DFT results

Calculations on LiPdIn$_{2}$ in Fm-3m, cubic with r²SCAN yield an E$_{form}$ of -0.5 eV atom⁻¹.

With r2SCAN+rVV10, we obtain for CrZr$_{3}$S$_{8}$ in R-3m, rhombohedral an E$_{form}$ of -1.5 eV atom⁻¹.

With r²SCAN, we obtain for ordered MgZr$_{0.5}$Ti$_{0.5}$ in P4mm, tetragonal an E$_{form}$ of 0.0 eV atom⁻¹.

With r²SCAN, we obtain for Ca$_{3}$Mg$_{4}$ in I4/mmm, tetragonal an E$_{form}$ of 0.0 eV atom⁻¹.

With r2SCAN+rVV10, we obtain for ordered Sr$_{0.5}$Ca$_{0.5}$Te in P6$_{3}$/mmc, hexagonal an E$_{form}$ of -1.9 eV atom⁻¹.

With r2SCAN+rVV10, we obtain for InRh$_{4}$Te$_{8}$ in F-43m, cubic an E$_{form}$ of -0.4 eV atom⁻¹.

With r²SCAN, we obtain for Sr$_{2}$Cu$_{3}$Ga$_{4}$Al in P-4m2, tetragonal an E$_{form}$ of -0.4 eV atom⁻¹.

Calculations on NpBr$_{3}$ in P6$_{3}$/m, hexagonal with r2SCAN+U yield an E$_{form}$ of -2.0 eV atom⁻¹. Experimentally, NpBr3 (P63/m) has a formation enthalpy of -725 kJ/mol (hexagonal, 298 K).

With r2SCAN+rVV10, we obtain for C20H18Cr in P21/c an E$_{form}$ of 0.0 eV atom⁻¹.

With r²SCAN, we obtain for La$_{2}$Rh$_{4}$GeP$_{3}$ in P-4m2, tetragonal an E$_{form}$ of -1.1 eV atom⁻¹.

Calculations on Cd$_{2}$Nb$_{2}$O$_{7}$ in Ima2, orthorhombic with r²SCAN yield an E$_{form}$ of -2.4 eV atom⁻¹.

With r²SCAN, we obtain for TiPd2Pt in Amm2 an E$_{form}$ of -0.8 eV atom⁻¹.

Calculations on LaNi$_{2}$Al$_{2}$ in P4/nmm, tetragonal with r²SCAN yield an E$_{form}$ of -0.5 eV atom⁻¹.

With r2SCAN+U, we obtain for Eu$_{4}$NiTi$_{3}$O$_{12}$ in P-1, triclinic an E$_{form}$ of -3.2 eV atom⁻¹.

With r²SCAN, we obtain for ordered LaPdAs$_{0.5}$P$_{0.5}$ in P-6m2, hexagonal an E$_{form}$ of -1.4 eV atom⁻¹.

Calculations on Mg$_{2}$ZrRh in I4/mmm, tetragonal with r²SCAN yield an E$_{form}$ of -0.4 eV atom⁻¹.